DFT results

According to optB88-vdW, Hg₂PH (No. 160) has a density of electronic states g(E) within roughly 0.2 eV on either side of the Fermi level of 0.326 states/eV per atom and a ⟨vF⟩ of 5.047 10⁵ m/s.
According to GGA-PBEsol, Hf2TaNb2C5 (C2/m) (+2.25% shear strain between [100] and [010]) has a density of electronic states g(E) within roughly 0.2 eV on either side of the Fermi level of 0.308 states/eV per atom, an energy difference ΔE with respect to the unstrained lattice of 4.615 meV atom⁻¹ and a tangential stress of 5.793 GPa.
According to GGA-PBEsol, MnTe (No. 194) (remark: doubtful) has a density of electronic states g(E) within roughly 0.2 eV on either side of the Fermi level of 0.378 states/eV per atom.
According to GGA-PBE, MnCuO₂ (No. 12) (uniaxial strain ∥ [010]: -1.5%) (remark: doubtful) has a density of electronic states g(E) within roughly 0.2 eV on either side of the Fermi level of 0.081 states/eV per atom and a spin polarization around the Fermi energy of 10.57 %.
According to optB88-vdW, TaWAs2Cl2 (P-6m2) has a density of electronic states g(E) within roughly 0.2 eV on either side of the Fermi level of 0.548 states/eV per atom.
At the GGA-PBEsol level, Fe2InO4 (R-3m) (-3% biaxial strain in the (0001) plane) shows a density of electronic states g(E) within roughly 0.2 eV on either side of the Fermi level of 0.600 states/eV per atom, a spin polarization around the Fermi energy of -69.03 %, a maximum local spin moment of 3.742 μB, an energy difference ΔE with respect to the unstrained lattice of 21.30 meV atom⁻¹ and a mean in-plane stress (negative in compression) of -9.380 GPa.
At the PW91 level, Ag2NiSn (Pm) (+1.5% biaxial strain in the (001) plane) shows a density of electronic states g(E) within roughly 0.2 eV on either side of the Fermi level of 0.485 states/eV per atom, an energy difference ΔE with respect to the unstrained lattice of 2.763 meV atom⁻¹ and a mean in-plane stress (negative in compression) of 1.585 GPa.
At the PW91 level, SnNi₂Sc₂ (No. 127) (uniaxial strain ∥ [001]: +1.5%) shows a density of electronic states g(E) within roughly 0.2 eV on either side of the Fermi level of 0.719 states/eV per atom.
At the GGA-PBE level, BaNi2P2 (I4/mmm) (-1% biaxial strain in the (001) plane) shows a density of electronic states g(E) within roughly 0.2 eV on either side of the Fermi level of 0.747 states/eV per atom, an energy difference ΔE with respect to the unstrained lattice of 1.542 meV atom⁻¹ and a mean in-plane stress (negative in compression) of -1.064 GPa.
According to GGA-PBE, IrRu (No. 187) (biaxially strained by -3.6% in the (0001) plane, cell otherwise fixed) has a density of electronic states g(E) within roughly 0.2 eV on either side of the Fermi level of 0.919 states/eV per atom, a ⟨vF⟩ of 5.552 10⁵ m/s, an energy difference ΔE with respect to the unstrained lattice of 102.6 meV atom⁻¹ and a mean in-plane stress (negative in compression) of -35.97 GPa.
At the GGA-PBE level, bcc In shows a density of electronic states g(E) within roughly 0.2 eV on either side of the Fermi level of 0.486 states/eV per atom, a ⟨vF⟩ of 14.18 10⁵ m/s, a c11 of 34.10 GPa, a c12 of 34.94 GPa and a c44 of 9.27 GPa.
At the r2SCAN meta-GGA level, K2BiSbO6 (Fm-3m) (at 9 GPa) (remark: doubtful) shows a density of electronic states g(E) within roughly 0.2 eV on either side of the Fermi level of 0.166 states/eV per atom.
According to GGA-PBEsol, GaAuMg (No. 189) ((11-20) biaxial strain, ε = -2%) has a density of electronic states g(E) within roughly 0.2 eV on either side of the Fermi level of 0.271 states/eV per atom, an energy difference ΔE with respect to the unstrained lattice of 6.046 meV atom⁻¹ and a mean in-plane stress (negative in compression) of -2.714 GPa.
At the rev-vdW-DF2 level, Pb₄C₃Ge (No. 38) ((010) biaxial strain, ε = -3%) shows a density of electronic states g(E) within roughly 0.2 eV on either side of the Fermi level of 0.199 states/eV per atom, an energy difference ΔE with respect to the unstrained lattice of 14.83 meV atom⁻¹ and a mean in-plane stress (negative in compression) of -3.382 GPa.
At the PBEsol+SOC level, AlAu (No. 166) shows a density of electronic states g(E) within roughly 0.2 eV on either side of the Fermi level of 0.358 states/eV per atom and a ⟨vF⟩ of 10.17 10⁵ m/s.
At the DFT-LDA level, Sn₄Ni₄AuAg (No. 6) (uniaxially strained by +2.4% along [010], zero transverse strain) shows a density of electronic states g(E) within roughly 0.2 eV on either side of the Fermi level of 0.374 states/eV per atom, an energy difference ΔE with respect to the unstrained lattice of 5.680 meV atom⁻¹ and a uniaxial tensile stress (negative in compression) of 4.498 GPa.